When TiGeVO<sub>6</sub> [#113] is calculated with r2SCAN+U, the cell volume per atom is 9.9 Å^3/atom.
We ran r2SCAN meta-GGA on Nb<sub>4</sub>Ti<sub>5</sub>Al<sub>2</sub>Li<sub>4</sub>O<sub>25</sub> [#1] and found that its static ε<sub>r</sub> is 38.1.
We ran r2SCAN meta-GGA on V<sub>2</sub>ZrCrO<sub>6</sub> [#73] and found that its heat of formation is -2.75 eV per atom.
We ran r2SCAN+rVV10 on the (010) face of PdZnO<sub>3</sub> [#12] and found that its surface energy σ is 1.86 J m⁻².
We ran strained cells' levels (r2SCAN, without spin-orbit coupling) on GaGe<sub>2</sub>SbTe<sub>6</sub> [#149] and found that its deformation potential E<sub>def</sub> of the valence band is 1.9 eV.
We ran r2SCAN meta-GGA on Zn5As2S10 [C2] and found that its volumetric mass density is 3.61 g/cm3 and its cohesive energy of the solid is 3.05 eV per atom.
We ran r2SCAN meta-GGA on Hg<sub>3</sub>Au [#221] and found that its Fermi velocity (RMS average) is 11.56 10⁵ m/s, its intraband plasma frequency for a-axis polarisation is 7.89 eV, its plasma energy along the b direction is 7.89 eV and its c-axis plasma frequency is 7.89 eV.
When BiKO<sub>2</sub> [#15] is calculated with r2SCAN+rVV10, the shear modulus of elasticity is 21 GPa and the Young's modulus E is 54 GPa.